Simulation summary

Crystal & System & Theory & Remark & Result \\
\hline
gadolinium-doped wurtzite GaN (8.33% of cation sites) & fully relaxed, one Ga44Gd4N48 SQS, lowest unconstrained polarization switching pathway found for 48 f.u. & HSE06 on r2SCAN+rVV10 geometries & 4f levels left out & theoretical band gap (at the transition state) 2.97 eV \\
Hf0.5Zr0.5O2:Yb (6.25 cat%) in the monoclinic P21/c phase with compensating V_O on 1.56% of sites & fully relaxed, single Hf15Zr15Yb2O63 SQS & HSE06 on r2SCAN+rVV10 geometries & not checked against measurements; 4f levels left out & theoretical band gap (counting any defect levels) 4.94 eV \\
layered h-Al0.67Sc0.33N (constrained flat) with 12.5 cat.% Mg and charge-compensating nitrogen vacancies (4.17% of N sites) & fully relaxed, single Al26Sc16Mg6N46 SQS & GGA-PBEsol & the same calculation in HSE06 missed its lab check & theoretical band gap (counting any defect levels) 0.47 eV \\
tetragonal (P42/nmc) Hf0.5Zr0.5O2 with La on 12.5% of the cation sites and compensating vacancies on 3.12% of the O sites & stress-free, one quasi-random Hf14Zr14La4O62 cell & HSE06 on r2SCAN+rVV10 geometries & not checked against measurements; the tetragonal cell is distorted, and is tetragonal only on average & theoretical band gap (counting any defect levels) 5.52 eV \\
scandium-doped wurtzite GaN (33.3% of cation sites) & (0001)-oriented film at +1% epitaxial strain, biaxial, one Ga32Sc16N48 special quasirandom structure, uniform switching through the hexagonal layered (h-BN-type) phase & HSE06 on r2SCAN+rVV10 geometries & - & theoretical band gap (at the transition state) 3.14 eV \\
rock salt Al0.67Sc0.33N with Be on 4.17% of the cation sites and O on 4.17% of the anion sites & stress-free, one quasi-random Al30Sc16Be2N46O2 cell & GGA-PBEsol & the same calculation in HSE06 missed its lab check & theoretical band gap (counting any defect levels) 1.35 eV \\
t-Hf0.5Zr0.5O2:Y (P42/nmc) with 6.25% Y on the cation sublattice and 1.56% charge-compensating V_O on the O sublattice & Hf15Zr15Y2O63 SQS supercell, one configuration, matched to the polar phase's (001) plane at -3% biaxial strain, own lowest-energy orientation & r²SCAN & not checked against measurements & theoretical band gap (counting any defect levels) 4.56 eV \\
perovskite-type CaTiO3 in which lanthanum replaces 2 of the calcium atoms and aluminum replaces 2 of the titanium atoms in 8 formula units & single quasirandom supercell with P1 symmetry at zero stress & DD-PBE0 on r2SCAN+rVV10 geometries & not checked against measurements & theoretical band gap 3.84 eV \\